Q: What does r²SCAN give for a vanadium-on-La substitution in hexagonal La$_2$O$_3$ (defect charge of +2) (remark: such values missed their lab check, which had only other elements)?
A: The initial-state La 3d core-level shift (CLS) in binding energy vs. pristine bulk, mean over 2 atoms 3.4 Å from the defect centre is 0.32 eV, the ΔE$_B$(La 3d) w.r.t. perfect bulk (initial-state approx., 1 atom, 3.5 Å from defect center) is 0.37 eV and the initial-state La 3d core-level shift (CLS) in binding energy vs. pristine bulk, mean over 5 atoms 4.0 Å from the defect centre is 0.31 eV.